DFT results

[PET-MAD-S 1.6 (machine-learned potential)] triclinic Sn3PbGe4Si4 (space group P1, triclinic): S-wave velocity of the polycrystalline material = 2.443 km s⁻¹, ΘD (elastic) = 274.0 K
[PET-OMat-S (machine-learned potential)] monoclinic Fe3NiSb7As (space group Pm, monoclinic): S-wave velocity of the polycrystalline material = 2.486 km s⁻¹, ΘD (elastic) = 302.8 K
[EAM (force field)] Fe3Pt6NiAg2 (space group C2/m): S-wave velocity of the polycrystalline material = 2.016 km s⁻¹, ΘD (elastic) = 282.4 K
[SevenNet-l3i5+D3(BJ) (machine-learned potential)] tetragonal Ba3SrF4Cl4 (space group I4mm, tetragonal): S-wave velocity of the polycrystalline material = 2.025 km s⁻¹, ΘD (elastic) = 238.6 K
[SevenNet-l3i5+D3(BJ) (machine-learned potential)] MgZnF4 (space group I41md): S-wave velocity of the polycrystalline material = 3.208 km s⁻¹, ΘD (elastic) = 473.4 K
[SevenNet-l3i5 (machine-learned potential)] tetragonal Mg2LiNi3In2 (space group P-4m2, tetragonal): S-wave velocity of the polycrystalline material = 1.930 km s⁻¹, ΘD (elastic) = 261.2 K
[PBEsol] tetragonal ordered Sn0.25Si0.25Ge0.5 (space group P-4m2, tetragonal): S-wave velocity of the polycrystalline material = 2.880 km s⁻¹, ΘD (elastic) = 326.6 K
[PBE] rhombohedral MgZnSi2O6 (space group R3, rhombohedral): S-wave velocity of the polycrystalline material = 4.651 km s⁻¹, ΘD (elastic) = 736.5 K
[MACE-MPA-0+D3(BJ) (machine-learned potential)] orthorhombic ZnScGaO4 (space group Imma, orthorhombic): S-wave velocity of the polycrystalline material = 3.724 km s⁻¹, ΘD (elastic) = 552.4 K
[PBEsol] HgZn5Te6 (space group Cm): S-wave velocity of the polycrystalline material = 1.892 km s⁻¹, ΘD (elastic) = 205.5 K
[SevenNet-l3i5 (machine-learned potential)] Mn9AgIr2N3 (space group P-3m1): S-wave velocity of the polycrystalline material = 2.404 km s⁻¹, ΘD (elastic) = 352.6 K
[SevenNet-l3i5 (machine-learned potential)] tetragonal Y2AsPO8 (space group I-4m2, tetragonal): S-wave velocity of the polycrystalline material = 3.478 km s⁻¹, ΘD (elastic) = 492.9 K
[PET-MAD-S 1.6 (machine-learned potential)] monoclinic Be4Zn6SeS3Te6 (space group Pm, monoclinic): S-wave velocity of the polycrystalline material = 2.459 km s⁻¹, ΘD (elastic) = 287.2 K
[SevenNet-l3i5 (machine-learned potential)] monoclinic TiGe2O6 (space group C2, monoclinic): S-wave velocity of the polycrystalline material = 2.344 km s⁻¹, ΘD (elastic) = 302.8 K
[EAM (force field)] orthorhombic Co4Ni2PtCu5 (space group Pmm2, orthorhombic): S-wave velocity of the polycrystalline material = 2.402 km s⁻¹, ΘD (elastic) = 355.2 K
[PBE] Cs3KCl4 (space group Pm-3m): S-wave velocity of the polycrystalline material = 1.516 km s⁻¹, ΘD (elastic) = 144.9 K
[MACE-MPA-0 (machine-learned potential)] monoclinic Mg5ZnS2Se3Te (space group Pm, monoclinic): S-wave velocity of the polycrystalline material = 2.328 km s⁻¹, ΘD (elastic) = 261.1 K
[MACE-MPA-0 (machine-learned potential)] monoclinic NaBiZrTiO6 (space group Cm, monoclinic): S-wave velocity of the polycrystalline material = 2.312 km s⁻¹, ΘD (elastic) = 299.6 K
[PBEsol] ThAl2Pt (space group Cmcm): S-wave velocity of the polycrystalline material = 2.066 km s⁻¹, ΘD (elastic) = 255.2 K
[PET-OMat-S (machine-learned potential)] monoclinic PtPd3Si3Ge (space group Cc, monoclinic): S-wave velocity of the polycrystalline material = 2.495 km s⁻¹, ΘD (elastic) = 333.6 K
[PET-OMat-S (machine-learned potential)] cubic ordered BaSe0.25S0.75 (space group Pm-3m, cubic): S-wave velocity of the polycrystalline material = 2.314 km s⁻¹, ΘD (elastic) = 234.9 K
[PBE] rhombohedral Cs8BaPbBr12 (space group R-3, rhombohedral): S-wave velocity of the polycrystalline material = 1.135 km s⁻¹, ΘD (elastic) = 104.6 K, harmonic mean of the directional hole effective masses = 3.917 m_0
[MACE-MPA-0 (machine-learned potential)] monoclinic Ta3WGe4Si4 (space group Cm, monoclinic): S-wave velocity of the polycrystalline material = 3.344 km s⁻¹, ΘD (elastic) = 445.4 K
[r2SCAN] tetragonal ordered YAl2.5In0.5 (space group I4/mmm, tetragonal): S-wave velocity of the polycrystalline material = 3.865 km s⁻¹, ΘD (elastic) = 466.3 K